Computed values

Crystal, Symmetry, Case, Functional, Remark, Result
one K atom on free-standing monolayer 1H-WSe2 with two neighbouring empty Se columns, -, "where it lands, in a periodic sheet of 77 atoms", HSE06+rVV10 on r²SCAN+rVV10 geometries, -, highest occupied level relative to vacuum on the atom side -4.66 eV; E_LUMO − E_vac (atom side) -3.77 eV
non-crystalline InGaZnO₄ formed by cooling at 270 kelvin per picosecond, -, "O atom (of a hydroxyl; neighbours Ga at 1.93 Å (which has 4 O), Ga at 2.05 Å (5 O), In at 2.57 Å (5 O); H at 0.982 Å; 0.98 Å from the defect) at interstitial H (charge +1; as a hydroxyl; nearest metals Ga at 2.3 Å, Ga at 2.5 Å, In at 3.2 Å, Ga at 3.4 Å and In at 3.5 Å), 1 eV broadening, energy scale calibrated to ZnO's measured peak", r²SCAN with a full core hole, not checked against measurements; a learned potential made the glass; includes a lasting rearrangement of the glass, absorption cross-section at the only O K-edge peak 2.40 Mb
gas-phase reaction Nb(NtBu)(NEt2)3 + HF → Nb(NtBu)F(NEt2)2 + HNEt2, -, -, transition-state theory on r²SCAN-D4//PBE0-D3(BJ), not checked against measurements; the reactants first form a complex; the barrier from the reactants' complex may be much higher, log10 of the rate per molecule in s⁻¹ at a co-reactant partial pressure of 100 Pa and 300 °C 6.5; log10 of the rate per molecule in s⁻¹ at a co-reactant partial pressure of 100 Pa and 400 °C 5.9
hexagonal boron nitride, -, "complex formed by an interstitial hydrogen atom and a vacant nitrogen site, at the measured lattice, charge -1, spin 1/2, about Cs symmetry, nucleus: B with 2 N at 1.48 to 1.58 Å and 1 B at 1.86 Å, with the most spin, mean of 2 alike", hybrid DFT (HSE06), in a test radical the isotropic part was over 25% off the all-electron value, a_iso(¹¹B) 15.1 MHz; b(¹¹B) (A∥ = a + 2b) 20.1 MHz
rutile GeO2, P42/mnm, "N on O's site, charge 0, spin 1/2, about C2v symmetry, nucleus: O with 3 Ge at 1.88 to 1.90 Å, 2.47 Å from the atom with the most spin", hybrid DFT (HSE06), -, atomic p spin population ρp (PAW sphere) 0.001 electrons
4-atom Ir nanocluster on adsorbate-free beta-Mo₂N(001), -, unreacted with the surface, RPBE, the same calculation in r2SCAN+rVV10 missed its lab check; rests on an intact structure that is metastable against reacting with the surface, energy of the heaped or upright form less the flat-lying form 0.19 eV
N₂/β-Si₃N₄(0001) with 6.0 NH₂ and 6.0 NH per nm², -, "coverage 0.67 per nm², intact", r²SCAN+rVV10, -, nearest nonbonded approach of adsorbate N to surface N 3.27 Å; largest Δd(N-N) on adsorption 0.001 Å
wurtzite-structure AlN with 33.3% of its cation sites occupied by Sc, -, "stress-free, one quasi-random Al32Sc16N48 cell, single domain", r²SCAN+rVV10, -, clamped-ion e33 -0.51 C/m2; internal-strain term of e33 3.03 C/m2; clamped-ion elastic stiffness constant c33 363 GPa
"amorphous SiO2 of ordinary density, built by bond switching", -, "one CO2 molecule, at one cell's bottleneck, in a ring of 8 Si and 8 O atoms, centred 2.42 Å from the nearest atom of the undisturbed glass, closest contact O to O 2.63 Å, at the transition state", r²SCAN+rVV10, the glass is a bond-switching model, highest harmonic frequency of the guest (host atoms fixed) 2420 cm⁻¹; 2nd highest guest harmonic frequency in the frozen-host approximation 1350 cm⁻¹; 3rd largest harmonic wavenumber of the guest species with the host immobilized 640 cm⁻¹; 4th highest harmonic vibrational wavenumber of the guest in the rigid glass 630 cm⁻¹; 5th highest harmonic vibrational wavenumber of the guest in the rigid glass 240 cm⁻¹; 6th highest harmonic vibrational wavenumber of the guest in the rigid glass 160 cm⁻¹
Cu_Al at the Σ5 (310)[001] STGB of CsCl-type RuAl, -, one solute atom per 0.84 nm², DFT (PBEsol), not checked against measurements, "Rice-Wang ΔW_sep per solute, no solute migration to a better surface site after cleavage (< 0 embrittling) 0.34 eV"
a 6-atom Ir cluster on Ru(0001), -, "lowest form found, unreacted with the surface", DFT (PBEsol), "the same calculation in r2SCAN+rVV10 missed its lab check; a larger cell may hold a lower, longer shape", "Eb = [n E_adatom/slab − E_cluster/slab − (n − 1) E_slab]/n 0.76 eV; single-atom removal energy, referenced to an isolated adatom on the surface 1.37 eV; energy per atom above the bulk-metal reference 0.75 eV; energy released per atom on forming the adsorbed cluster from free gas-phase atoms (positive if exothermic) 7.63 eV; energy cost of dividing into two surface-bound clusters with 4 and 2 atoms 2.05 eV; energy cost of dividing into two surface-bound clusters with 3 and 3 atoms 2.13 eV"
self-supporting (100)-cut sheet of tetragonal anatase (I41/amd) TiO₂ made up of 7 layers of cations, -, bare, r²SCAN+rVV10, not checked against measurements, mean cation–O bond length for 2-coordinate O at the surface 1.83 Å; average Bader charge of 2-fold coordinated surface O -1.03 e; mean cation–O bond length for 3-coordinate O at the surface 2.00 Å; average Bader charge of 3-fold coordinated surface O -1.25 e